DFT results

When the gas-phase ion-pair formation e⁻ + BMe2(NHMe) → BMe2⁺ + NHMe⁻ + e⁻ is calculated with ωB97M-V//ωB97X-D3(BJ) (remark: not checked against measurements), the thermochemical threshold at 0 K is 11.10 eV.